Crystal  Space group  Case  Theory  Result
Al3NPAs  P3m1, no. 156  at 4 GPa  HSE06  V/N 16.9 Å^3/atom
Zr2AuCu  P4/mmm  -  AM05  electronic DOS in a window of about ±0.2 eV centered on the Fermi energy 1.159 states/eV per atom; mean carrier speed at the Fermi energy 2.640 10⁵ m/s